Computed values

crystal, symmetry, theory, result
hexagonal Ni5CuGa3, P6_3/mcm, DFT (r2SCAN), states at the Fermi level per eV per atom of its element (Ni 3d) 0.58; states at the Fermi level per eV per atom of its element (Cu 3d) 0.11; states at the Fermi level per eV per atom of its element (Ga 4s) 0.038; states at the Fermi level per eV per atom of its element (Ga 4p) 0.29
hexagonal Sc3RhAl3Si2, P-62m, DFT (r2SCAN), states at the Fermi level per eV per atom of its element (Sc 3d) 0.53; states at the Fermi level per eV per atom of its element (Rh 4d) 0.29; states at the Fermi level per eV per atom of its element (Al 3p) 0.16; states at the Fermi level per eV per atom of its element (Si 3p) 0.071